Calculated properties

crystal, space group, theory, result
trigonal GaSiAsSe, #164, "PBEsol, with HSE06's band energies", μ(m*_DOS/m0)^(3/2) for holes 93 cm²/Vs; in-plane hole mobility (basal plane) 140 cm²/Vs
2H-SiC, #186, "PBEsol, with HSE06's band energies", "μ(m*_DOS/m0)^(3/2) for holes 300 cm²/Vs; in-plane hole mobility (ab plane of a tetragonal, trigonal or hexagonal crystal) 150 cm²/Vs"
trigonal TmAgTe2, #164, "PBEsol, with HSE06's band energies", "μ(m*_DOS/m0)^(3/2) for holes 73 cm²/Vs; in-plane hole mobility (ab plane of a tetragonal, trigonal or hexagonal crystal) 180 cm²/Vs"
tetragonal ordered CdTe0.25Se0.25S0.5, #121, "PBEsol, with HSE06's band energies", "μ(m*_DOS/m0)^(3/2) for holes 31 cm²/Vs; in-plane hole mobility (ab plane of a tetragonal, trigonal or hexagonal crystal) 83 cm²/Vs"